Simulation summary

[DFT-r2SCAN] CdZn4Te5 (Cm), (010) surface, 6.5 Å film: specific surface energy = 0.32 J/m^2
[HSEsol] BaSr3Zn2 (C2/m): density of states N(E) averaged over approximately EF ± 0.4 eV = 0.959 states/eV per atom
[DFT-PBEsol] Pd₂ZrMg (110) surface (Fm3̄m, cubic), 6.9-Å-thick slab: specific surface energy = 1.46 J/m^2
[DFT-r2SCAN] AgIrTe2 (R-3m): V/N = 27.7 Å³/atom